First-principles data

Crystal & System & Functional & Remark & Result \\
\hline
fluorinated β-Ga2O3(010) with 11.6×10¹⁴ F/cm² & ligand transfer F* + Al(C2H5)3 → C2H5* + AlF(C2H5)2, which hands C2H5 to a top Ga atom (originally bonded to 3 F and 2 O), 1.37 nm^2 surface supercell & r2SCAN+rVV10 & not checked against measurements; the surface is metastable, as it has a lower form & ΔE_r from isolated reactants to desorbed products -1.22 eV; reaction energy to the adsorbed products, referenced to the separated reactants, excluding desorption -3.17 eV; desorption energy (E_des) of the gas-phase product 1.95 eV \\
Si(111), with one Br on each top Si atom & etch step (*Si)3SiBr + H(g) → Si-H-Si, with the radical bridging the two atoms whose bond has parted (H• breaking the Si-Si back bond), 1.15 nm² cell & r2SCAN+rVV10 & not checked against measurements; its electronic state is in doubt & reaction energy from the separated reactants to the product -0.58 eV \\
amorphous phase of MgSiO3 & reaction Si-O + HF → Si-F + H-O of one molecule with one Si-O bond, attack at Si with 4 O nearest neighbors, breaking a typical 1.62 Å bond to O, which has 1 Si and 2 Mg neighbors and bond angles of 98° and 130° with that bond & PBE0-D3(BJ) on r2SCAN+rVV10 geometries & the same calculation in r2SCAN+rVV10 missed its lab check on reaction energies; a learned potential made the glass; other bonds change too; the search is unsure in glasses with a metal & reaction energy relative to the gas-phase molecule and the pristine glass (negative = exothermic) -0.04 eV \\
bare bixbyite-type In2O3(111) & ligand transfer O* + COF2 → O-COF* + F*, which hands F to a top In atom (originally bonded to 5 O), 1.78 nm^2 surface supercell & RPBE//r2SCAN+rVV10 & not checked against measurements; the ligand ends on another atom & ΔE_rxn (separated reactants → product, most favourable site found) -1.60 eV \\
amorphous Ta2O5 surface with an OH density of 4.7 nm⁻² & reaction [C5H7O2]* + HfCl4 → Cl* + [C5H7O2]HfCl3* at a full inhibitor layer of acetylacetone (enol) (bound by Hacac + OH* → C5H7O2* + H2O; 3.1 per nm²), simulation cell cross-section 1.27 nm² & HSE06-D3(BJ)//r2SCAN+rVV10 & not checked against measurements; in the adsorbed product the ligand only bridges to the surface; one patch of a glass that a learned potential made; the slab has a lower form & reaction energy from the separated reactants to the adsorbed products -1.32 eV \\
the reaction Mo(C6H6)* → Mo* + C6H6* on Mo/N-terminated β-Mo2N(001) & - & r2SCAN+rVV10//rev-vdW-DF2 & this method puts whole depositions too far uphill & energy of reaction with all species adsorbed separately -0.12 eV \\
TiO2 (amorphous, 4.1 OH/nm²) with the adsorbate from O-H* + Ru(PhEt)(Et-chd) → O-Ru(PhEt)(Et-chd·H)* & reaction Ru(PhEt)(Et-chd·H)* + H2 → Ru(Et-chd·H)(H2)* + PhEt (with the co-reactant's H-H bond parted), simulation cell cross-section 1.46 nm² & optB88-vdW//r2SCAN+rVV10 & not checked against measurements; one patch of a glass that a learned potential made; the precursor's own reaction is doubtful & overall energy change of reaction from isolated reactants to isolated products 1.14 eV \\
reaction HMe-amd* → Me-amd* + H* on Ir(111) & HMe-amd: N,N'-dimethylacetamidine, Me-amd: N,N'-dimethylacetamidinate & optB88-vdW//rev-vdW-DF2 & not checked against measurements & energy of reaction with all species adsorbed separately -0.21 eV \\
surface reaction CH3C(O)2N_ads → CH3C(O)N_ads + O_ads on single-crystal Cu(111) & - & rev-vdW-DF2 & not checked against measurements & energy of reaction with all species adsorbed separately -1.30 eV \\
clean tungsten (110) surface & reaction HfCp(NMe2)3 → C11H22HfN3* + H* (by C-H scission; HfCp(NMe2)3 = (cyclopentadienyl)tris(dimethylamido)hafnium) at a full inhibitor layer of CF3COOH (bound by CF3COOH → C2OF3* + O* + ½ H2; 3.4 per nm²), simulation cell cross-section 1.48 nm² & rev-vdW-DF2//r2SCAN+rVV10 & not checked against measurements; a product has no bond to the surface, and might desorb & reaction energy from the separated reactants to the adsorbed products -1.73 eV \\
amorphous Al2O3 surface with an OH density of 7.2 nm⁻² & reaction O-H* + Hf(NO3)4 → O-Hf(NO3)3* + HNO3, simulation cell cross-section 1.11 nm² & HSE06-D3(BJ)//r2SCAN+rVV10 & not checked against measurements; one patch of a glass that a learned potential made; other bonds change too; the slab has a lower form & reaction energy from the separated reactants to the adsorbed products -1.34 eV; overall energy change of reaction from isolated reactants to isolated products -0.79 eV; product desorption energy 0.55 eV \\
surface reaction cyclo[C(CCH3)CHCHCHCH](ads) → cyclo[C(CCH3)CCHCHCH](ads) + H(ads) on NiAl(110) with mixed Al/Ni termination & - & RPBE//rev-vdW-DF2 & not checked against measurements & energy of reaction with all species adsorbed separately 0.15 eV \\
amorphous Si3N4 with surface densities of 4.3 NH2 and 4.3 NH per nm² & reaction [C4H7O2]* + Ru(tmm)(CO)3 → [C4H7O2]Ru(tmm)(CO)2* + CO (Ru(tmm)(CO)3 = tricarbonyl(trimethylenemethane)ruthenium) at a full inhibitor layer of butanoic acid (bound by nPrCOOH + NH2* → C4H7O2* + NH3; 4.3 per nm²), less one molecule per cell,, simulation cell cross-section 1.16 nm² & optB88-vdW//r2SCAN+rVV10 & not checked against measurements; its edge-sharing tetrahedra may be unusually reactive; one patch of a glass that a learned potential made; the slab has a lower form & reaction energy from the separated reactants to the adsorbed products 1.03 eV; overall energy change of reaction from isolated reactants to isolated products 1.13 eV \\
adsorbate-free Mo(110) & reaction AlMe2(OiPr) → AlMe(OiPr)* + Me* (dissociative adsorption), periodic surface cell, 1.12 nm² & r2SCAN+rVV10 & not checked against measurements & reaction energy relative to the separated reactants -3.26 eV; reaction energy ΔE, separated reactants → product, at the most favorable site found -3.45 eV \\
H-terminated Si0.5Ge0.5(100)-(2×1) with one H per dimer atom & etch step (*Ge)2(*SiH)GeH + O(g) → (*Ge)2(*SiH)Ge• + OH(g) (O• taking H), supercell cross-section 1.22 nm² & rev-vdW-DF2//r2SCAN+rVV10 & not checked against measurements; a structure isn't fully relaxed; one random arrangement of the alloy; other bonds change too & E(adsorbed products) − E(separated reactants) -4.11 eV; desorption energy of the gas-phase product 2.50 eV \\
surface reaction CH2C(O)CHC(CH)O_ads → CH2C(O)CHC(C)O_ads + H_ads on single-crystal Rh(211) & - & optB88-vdW//rev-vdW-DF2 & not checked against measurements & energy of reaction with all species adsorbed separately -0.18 eV \\
Ta(cyclo[CCHCHCHCH])* dissociation on Si-terminated TaSi2(10-12) (forming Ta* + cyclo[CCHCHCHCH]*) & - & RPBE//rev-vdW-DF2 & this method puts whole depositions too far uphill & energy of reaction with all species adsorbed separately 2.11 eV \\
fivefold site on the (100) surface of ScF3 & ligand transfer F* + HCl → Cl* + HF, which hands Cl to a top Sc atom (originally bonded to 5 F), 1.62 nm^2 surface supercell & r2SCAN+rVV10 & not checked against measurements & ΔE_r from isolated reactants to desorbed products 0.04 eV; reaction energy to the adsorbed products, referenced to the separated reactants, excluding desorption -0.54 eV; desorption energy (E_des) of the gas-phase product 0.59 eV \\
borophosphosilicate glass with three B and two P to 14 Si (modelled as Si28B6P4O75) & reaction P-O + HF → P-F + H-O of one molecule with one P-O bond, lowest found in a search over such bonds & r2SCAN+rVV10 & this method missed its lab check on reaction energies; the glass is a bond-switching model & reaction energy relative to the gas-phase molecule and the pristine glass (negative = exothermic) -0.76 eV \\
bond scission in CHCCHCHC* to give CHCCH* and CHC* on the N-terminated ε-TaN(10-11) slab & - & optB88-vdW//rev-vdW-DF2 & not checked against measurements & energy of reaction with all species adsorbed separately -0.23 eV \\
AlClI(a) → AlI(a) + Cl(a) on the Al-terminated (001) face of θ-CuAl2 & - & r2SCAN+rVV10//rev-vdW-DF2 & this method puts whole depositions too far uphill & energy of reaction with all species adsorbed separately 0.24 eV \\
the reaction CH2N* → HCN* + H* on Ni-terminated δ-Ni2Si(100) (axes b < a < c) & - & optB88-vdW//rev-vdW-DF2 & not checked against measurements & energy of reaction with all species adsorbed separately 0.34 eV \\
loss of one H atom from adsorbed SiHF to the surface, forming SiF* and H*, on Si-terminated NbSi2(10-12) & - & RPBE//rev-vdW-DF2 & not checked against measurements; the surface itself rearranges & energy of reaction with all species adsorbed separately -0.45 eV \\
the reaction Ta(CH3)4Cl* → Ta(CH3)3Cl* + CH3* on Al-terminated Al3Ta(110) & - & r2SCAN+rVV10//rev-vdW-DF2 & this method puts whole depositions too far uphill & energy of reaction with all species adsorbed separately -0.79 eV \\